DFT (PBE) run on Ruddlesden-Popper Sr2TiO4 [I4/mmm] finished: wavenumber of the lowest-lying optical phonon at the Brillouin zone centre (negative if imaginary) = 85.72 cm-1
PET-OMat-S (machine-learned potential) run on B1 lead selenide, +1.6% biaxial strain in the (001) plane finished: wavenumber of the lowest-lying optical phonon at the Brillouin zone centre (negative if imaginary) = -34.27 cm-1
PET-OMat-S+D3(BJ) (machine-learned potential) run on rhombohedral Sn₅Ge₆Si₃ [R3m] finished: wavenumber of the lowest-lying optical phonon at the Brillouin zone centre (negative if imaginary) = 28.12 cm-1
MACE-MPA-0 (machine-learned potential) run on MgB2TiO6 [R-3] finished: wavenumber of the lowest-lying optical phonon at the Brillouin zone centre (negative if imaginary) = 220.9 cm-1
DFT (PBEsol) run on hexagonal LaCl3 [P63/m] finished: wavenumber of the lowest-lying optical phonon at the Brillouin zone centre (negative if imaginary) = 83.20 cm-1, average high-frequency dielectric constant = 3.924, polarization-averaged long-wavelength refractive index = 1.981, optical birefringence (extraordinary minus ordinary) = 0.091 [experimental value: electronic permittivity 3.71 (hexagonal, single crystal, along c, IR reststrahlen reflection fit), refractive index 1.9 (hexagonal)]
DFT (PBEsol) run on tetragonal AuNaSe [P4/nmm] finished: wavenumber of the lowest-lying optical phonon at the Brillouin zone centre (negative if imaginary) = -55.23 cm-1
PET-MAD-S 1.6 (machine-learned potential) run on orthorhombic HgSnSeTe [Pmm2] finished: wavenumber of the lowest-lying optical phonon at the Brillouin zone centre (negative if imaginary) = 38.55 cm-1
SevenNet-l3i5 (machine-learned potential) run on rhombohedral NbZr₇C₄ [R3m] finished: wavenumber of the lowest-lying optical phonon at the Brillouin zone centre (negative if imaginary) = 137.5 cm-1